## individual Zr atom on the (111) surface of Au
r2SCAN+rVV10 results
remark: this method missed its lab check on metal adatoms; one such structure, met by chance
adsorption energy relative to the gas-phase atom after incorporation into or restructuring of the surface: -6.302 eV

## H/Ge(001)-(2×1), H-covered everywhere but the reaction site, reaction SiHCl3(g) → SiHCl2* + Cl* (dissociative adsorption; SiHCl2 goes to the Ge atom and Cl to the Ga atom) at the two atoms of one dimer (bare Ge and bare Ga), in-plane supercell area 2.56 nm²
r2SCAN+rVV10 results
remark: this method missed its lab check on barriers
activation barrier relative to the adsorbed state: 0.62 eV
saddle-point energy relative to the separated reactants: 0.13 eV
backward reaction barrier: 1.42 eV
maximum uphill energy along the reaction pathway, from any state to any later one: 0.62 eV

## a-In-Ga-O (cation ratio In:Ga = 2:1), Ga atom (bonded to 6 O at 1.87 to 2.15 Å), sample 4, generated by quenching, no defect introduced
r2SCAN results
remark: such values missed their lab check; a learned potential made the glass
C_Q(⁷¹Ga): -12.9 MHz
quadrupolar asymmetry: 0.86

## monoclinic zirconia, Tc at the Zr position, charge 0, spin 3/2, about C1 symmetry, nucleus: Zr with 7 O at 2.05 to 2.26 Å, 3.19 Å from the atom with the most spin
PBEsol on HSE06 geometries results
remark: hardly checked against measurements for such a metal; the isotropic part lacks core polarization
b(⁹¹Zr) (axial hf coupling, A∥ = a + 2b): -0.70 MHz